Simulation summary

Crystal & Space group & System & experiment & Theory & Remark & Ionization energy [eV] \\
\hline
Janus SnSSe & - & 2D sheet, 2 layers thick & - & PBEsol+D3(BJ)+SOC & doubtful & 6.21 \\
SnSb$_2$Te$_4$ & R$\bar{3}$m & 2D sheet, 2 layers thick & - & HSE06 & - & 4.91 \\
Li2ClBr & P4/mmm & (110) surface, 16.0 Å film & - & PBE+D3(BJ) & - & 6.87 \\
wurtzite InSb & P63mc & (11-20) surface, 7.0 Å film & InSb (F-43m): ionisation energy 4.77 eV & LDA & - & 5.00 \\
Sb$_2$Se$_2$S & - & 2D sheet & - & PBE & doubtful & 5.57 \\
TiSiC$_2$ & P3m1 & (11$\bar{2}$0) slab, 6.5 Å thick film & - & LDA & - & 4.54 \\
rock-salt strontium sulfide & - & (001) slab, 12.1 Å thick film & - & LDA & - & 4.33 \\
AlBSb$_2$ & R3m & (11$\bar{2}$0) slab, 4.0 Å thick film & - & r2SCAN & - & 5.37 \\